cubic carbon (Fd3̄m), point defect W(C), charge 0, spin 1, about Td symmetry, nucleus: C with 3 C at 1.50 Å and 1 W at 1.87 Å, 1.87 Å from the atom with the most spin, mean of 4 alike / DD-PBE0 on HSE06 geometries / isotropic HFCC for ¹³C -13.7 MHz / ¹³C anisotropic hyperfine parameter b (A∥ = a + 2b) 0.13 MHz / net unpaired spin inside the atomic Voronoi polyhedron 0.046 electrons
4H-silicon carbide, point defect Ag(Si), 4H polytype, charge -1, spin 1, on the hexagonal site of Si, about C3v symmetry, nucleus: C with 4 Si at 1.87 to 1.89 Å, 2.91 Å from the atom with the most spin, mean of 6 alike / hybrid DFT (HSE06) / isotropic HFCC for ¹³C 7.25 MHz / ¹³C anisotropic hyperfine parameter b (A∥ = a + 2b) 2.19 MHz / net unpaired spin inside the atomic Voronoi polyhedron 0.038 electrons / s-projected spin magnetization within the atom's PAW sphere 0.003 electrons / p contribution to the site's PAW-sphere spin magnetisation 0.023 electrons